| Crystal | Case | Theory | Remark | Quadrupole coupling C_Q of ¹⁷O [MHz] |
|---|---|---|---|---|
| a-InZnO (In:Zn = 1:1) | O atom (bonded to 2 In and 2 Zn at 1.98 to 2.18 Å), quenched structure 3, no defects | LAK on r²SCAN geometries | such values missed their lab check; a learned potential made the glass | 3.34 |
| amorphous multicomponent oxide with In, Ga and Zn cations in a mole ratio of 5:1:3 | O atom (bonded to 2 In and 2 Zn; 3.59 Å from the defect) (the lower in coupling of 2 such) at interstitial H (charge +1; as a hydroxyl; nearest metals Zn at 2.6 Å, In at 2.8 Å, Zn at 2.8 Å, In at 2.9 Å and Ga at 3.0 Å) | LAK on r²SCAN geometries | such values missed their lab check; a learned potential made the glass; includes a lasting rearrangement of the glass; the sign means little, as η is near 1 | -1.62 |